First-principles data

| Crystal | Space group | Case | Functional | Remark | Result |
|---|---|---|---|---|---|
| alpha-quartz SiO2 | P3_221, no. 154 | carbon-magnesium pair (C_O–Mg_Si), charge 0, spin 1, about C1 symmetry, nucleus: Si with 3 O at 1.62 Å and 1 C at 1.84 Å, 1.84 Å from the atom with the most spin | DD-PBE0 on HSE06 geometries | the ground state is unsure | net spin on the atom (in its Voronoi cell) 0.084 electrons |
| 4H-SiC | - | chlorine-nitrogen pair (Cl_C–N_C), 4H polytype, charge 0, C1 symmetry, atom: the defect's N, with 3 Si as neighbours | PBEsol at r2SCAN's lattice | the structure may be metastable in r2SCAN | single-atom (Einstein) wavenumber (stiffest axis, with all other atoms held) 780 cm-1 |
| reaction Co(Me-amd)* + H* → Co* + HMe-amd* on Si-terminated CoSi2(111) | - | HMe-amd: N,N'-dimethylacetamidine, Me-amd: N,N'-dimethylacetamidinate | optB88-vdW//rev-vdW-DF2 | this method puts whole depositions too far uphill | reaction energy (each species adsorbed separately) 0.69 eV |
| amorphous InGaZnO4 | - | In atom (bonded to 5 O; to 6 O without the defect; 2.19 Å from the defect) at an O vacancy (charge +2; the missing O was bonded to 3 In and 1 Ga; nearest metals Ga at 2.2 Å, In at 2.2 Å, In at 2.3 Å, In at 2.6 Å and Ga at 3.4 Å) | r²SCAN | not checked against measurements; a learned potential made the glass; without the cell's charged background, about 0.2 eV higher per unit of positive charge; with the core hole its sign may differ | initial-state In 1s binding-energy shift (relative to its element's mean in the defect-free film) -0.08 eV; initial-state In 1s binding-energy shift (relative to the same atom without the defect) 0.34 eV |
| Si(100)-2×1 with the dangling bond of every dimer atom saturated by one H | - | etch step (*Si)2(*SiH)CH + HCl(g) → (*Si)2CH2 + *SiHCl (HCl breaking the C-Si dimer bond; C in place of the reacting Si atom), 1.18 nm² cell | HSE06-D3(BJ)//r2SCAN+rVV10 with a ωB97M-V cluster correction | not checked against measurements | adsorption energy before reaction (negative if bound) -0.27 eV; reaction energy (from the separated reactants to the product) -1.84 eV |
| V_O in the m-HfO2(010)/Mo(110) stack (two Mo(110) electrodes, O excess of 5.6 nm⁻²) | - | 4.3 Å from the electrode's outer plane at interface 2, in the monoclinic HfO2, at a site bonded to 4 Hf, 9.4×10¹³ per cm² | r²SCAN | one site in one model; only metastable here; only its sign was checked against measurements | shift of the electron barrier (positive if the effective work function rises) -0.02 eV |
| the reaction CH3CH2CH2CH* → CH3CH2CH2C* + H* on Si-terminated TiSi(210) (axes b < c < a) | - | - | RPBE//rev-vdW-DF2 | - | activation barrier from the adsorbed reactant 0.95 eV |
| neutral loss of NH2 on electron ionization of gaseous SnH2(NH2)2 (products: SnH2(NH2)⁺ + NH2 + 2 e⁻) | - | - | CCSD(T)//ωB97X-D3(BJ) | not checked against measurements | thermochemical threshold energy at 0 K 10.09 eV |
| reaction Ru(tmm)(CO)3* → Ru(CH2C(CH)CH2)(CO)3* + H* on Ru(0001) precovered with 10.1 H per nm² | - | 1.59 nm² cell, tmm: trimethylenemethane | RPBE//rev-vdW-DF2 | the search may have missed a lower arrangement of the layer | energy of the transition state relative to the gas-phase reactant -0.11 eV; energy of the transition state less that on the clean surface, both relative to the gas 0.37 eV |
| In-Ga-Zn oxide (amorphous, 1:1:2 metal atomic ratio) | - | Zn atom (bonded to 4 O; 3.44 Å from the defect) at interstitial H (charge -1; as H on metal; nearest metals Zn at 1.7 Å, In at 1.9 Å, Zn at 3.2 Å, Ga at 3.3 Å and Ga at 3.3 Å) | r²SCAN | not checked against measurements; a learned potential made the glass; usually not the lowest form at this charge; without the cell's charged background, about 0.2 eV higher per unit of positive charge; with the core hole its sign may differ | initial-state Zn 1s binding-energy shift (relative to its element's mean in the defect-free film) 0.17 eV; initial-state Zn 1s binding-energy shift (relative to the same atom without the defect) 0.08 eV |
| an isolated pair of neutral Ir and Pb atoms | - | lowest electronic state found, spin-unrestricted | scalar-relativistic Hartree-Fock | unlike r2SCAN's | net number of unpaired spins (0.45 Å apart) 3; net number of unpaired spins (1.1 Å apart) 3; net number of unpaired spins (1.2 Å apart) 3; net number of unpaired spins (1.3 Å apart) 3 |
| Mo | Im-3m, no. 229 | free-standing (111) nanofilm (thickness 0.91 nm), 10 atomic layers, 300 K, current along [1-21] | PBEsol on rescaled r2SCAN geometries | not checked against measurements | ballistic conductance per width 7.14 G₀/nm; ballistic conductance per cross-sectional area 0.613 ×10¹⁵ S/m²; ratio to the bulk's ballistic conductance per area 0.479; ratio to the bulk's conductivity (at the same constant relaxation time) 0.183 |
| amorphous In-Ga-Zn oxide (In:Ga:Zn = 2:3:1) | - | O atom (neighbours Ga at 1.82 Å (which has 3 O), In at 2.10 Å (6 O), In at 2.28 Å (5 O); 3.13 Å from the defect) at an O vacancy (charge +1; the missing O was bonded to 2 In and 1 Ga; nearest metals Ga at 1.6 Å, In at 2.5 Å, In at 2.6 Å, Zn at 2.9 Å and Ga at 2.9 Å) | HSE06 on r2SCAN geometries | not checked against measurements; a learned potential made the glass; this form is never the stable one in HSE06 | isotropic ¹⁷O hyperfine coupling -59.4 MHz; principal ¹⁷O hyperfine value (smallest in size) -46.1 MHz; principal ¹⁷O hyperfine value (middle in size) -46.3 MHz; principal ¹⁷O hyperfine value (largest in size) -85.8 MHz |
| otherwise clean GaAs(001)-c(4×4)β | - | reaction C2H5* → H* + C2H4(g) (β-hydride elimination; the group's β H atom goes to a surface As atom that is bonded to its site) at the two atoms of one dimer (As-C2H5 and bare As), the dimer is the middle one of its block, 1.28 nm² cell | RPBE//r2SCAN+rVV10 | not checked against measurements; other bonds change too | reaction energy (to the separated products) 1.11 eV; reaction energy (to the adsorbed products, before desorption) 1.19 eV; desorption energy of the gaseous product -0.08 eV |
| Al | Fm-3m, no. 225 | interstitial fluorine (F_i), in the lowest form on its migration path | RPBE | the same calculation in PBEsol missed its lab check | isotropic principal value of the elastic dipole (positive if it expands the crystal) 7.0 eV |
| reaction Ni(cyclo[C(CHCH3)CHCHCHCH])(EtCp)* → Ni(EtCp)* + cyclo[C(CHCH3)CHCHCHCH]* on Ni-terminated δ-Ni2Si(100) (axes b < a < c) | - | - | rev-vdW-DF2 | the saddle has no imaginary mode on a rigid slab; the barrier may be too low, as DFT didn't follow the whole path | Ni-C distance in the transition state (breaking bond) 2.34 Å; net Bader charge on the adsorbate in the transition state -0.58 e; zero-point correction to the forward barrier -0.05 eV |
| 7.6×10²⁰ cm⁻³ In-doped SiC (polytype 3C, F-43m, C-site dopant fraction 1.56%) | - | periodic array of neutral dopants, at the undoped r2SCAN lattice, no spin-orbit coupling | LAK on r2SCAN geometries | not checked against measurements | computed mean energy of the lowest minority-spin impurity band in the gap (above the valence band edge) 1.58 eV; computed bottom of the lowest minority-spin impurity band in the gap (above the valence band edge) 1.44 eV; computed top of the lowest minority-spin impurity band in the gap (above the valence band edge) 2.05 eV; filling of the lowest minority-spin impurity band in the gap 97 %; share on In of the lowest minority-spin impurity band in the gap 31 %; share on In's neighbors of the lowest minority-spin impurity band in the gap 28 % |
| CH2OH* → CHOH* + H* on the Si-terminated NiSi2(111) surface | - | - | optB88-vdW//rev-vdW-DF2 | not checked against measurements | reaction energy (each species adsorbed separately) 0.84 eV |
| a free-standing (110) film of 6 cation layers cut from tetragonal (P42/nmc) HfO2 | - | indexed on a 3.6 × 3.6 × 5.2 Å cell, with 2 H2O taken up on each face per 26 Å² cell | r2SCAN+rVV10 | not checked against measurements; it may have no barrier to the lower form; sensitive to the arrangement of H; only metastable | magnitude of the difference between its faces' vacuum levels 0.00 eV |
| Si3N4 | P6_3/m, no. 176 | β-Si3N4-type structure, in uniaxial strain normal to (0001), lateral lattice held | GGA-PBEsol | - | true tensile stress (at 1.2% tensile strain) 6.18 GPa; true tensile stress (at 3% tensile strain) 14.6 GPa; true tensile stress (at 6% tensile strain) 26.9 GPa; true tensile stress (at 9% tensile strain) 36.7 GPa; true tensile stress (at 12% tensile strain) 44.4 GPa; true tensile stress (at 15% tensile strain) 50.2 GPa |
| clean Ge(001)-(2×1) | - | reaction PH3(g) → PH2* + H* (dissociative adsorption; PH2 goes to the Si atom and H to the Ge atom) at the two atoms of one dimer (bare Ge and bare Si), 2.56 nm² cell | RPBE//r2SCAN+rVV10 | r2SCAN+rVV10 missed its lab check on barriers | activation barrier (from the adsorbed state) 0.80 eV; transition-state energy (relative to the separated reactants) 0.20 eV; reverse barrier 1.34 eV |
| Sb-doped SiGe (F-43m, 6.25% of Si sites substituted, 1.5×10²¹ cm⁻³) | - | ordered alloy, periodic array of neutral dopants, at the undoped r2SCAN lattice, no spin-orbit coupling | HSE06 on r2SCAN geometries | this method missed its lab check | optical effective mass (undoped host with as many electrons in rigid bands) 0.380 m_e; unscreened plasma energy (undoped host with as many electrons in rigid bands) 2.31 eV |
| reaction Ir(CH2CHCCH2)(Cp)* → Ir(Cp)* + CH2CHCCH2* on Ir(111) | - | - | rev-vdW-DF2 | this method missed its lab check | activation barrier from the adsorbed reactant 0.11 eV |
| Si4O5N2/Si(001) | - | Si dangling bond (backed by three Si, a model of the Pb1 centre) near the interface, 1.0 Å into the Si from interface 2, total charge 0, reaction: among the atoms of Si-F + H2O, a step that breaks Si-F and Si-O and forms Si-O and Si-F | r2SCAN+rVV10 + transition-state theory with a kT/h prefactor | one path at one site in one model; a more direct path may be much lower; not checked against measurements | log10 of the forward rate per second (at 125 °C) -18.2; log10 of the forward rate per second (at 400 °C) -5.3; log10 of the reverse rate per second (at 125 °C) -8.1; log10 of the reverse rate per second (at 400 °C) 0.7 |